tetragonal K₂ZrPoO₆ (P4/mmm, #123), P4/mmm ordering, 67% unlike pairs | DFT (LDA) (remark: doubtful: it includes the strain energy of another functional's geometry) | energy difference ΔE with respect to the Fm3̄m ordered configuration 47.45 meV atom⁻¹
tetragonal Pt₆CuSb (P4/mmm, #123), P4/mmm ordering, 67% unlike pairs | vdW-DF3-opt1 (remark: doubtful: it includes the strain energy of another functional's geometry) | energy difference ΔE with respect to the Fm3̄m ordered configuration -9.351 meV atom⁻¹
ScCu2Zn (P4/mmm), P4/mmm order with 67% unlike pairs | RPA@r²SCAN | energy difference ΔE with respect to the Fm3̄m ordered configuration 139.9 meV atom⁻¹
cubic Ir₂ZnAl (Pm3̄m, #221) | DFT (LDA) (remark: doubtful: it includes the strain energy of another functional's geometry) | energy difference ΔE with respect to the Fm3̄m ordered configuration -5.259 meV atom⁻¹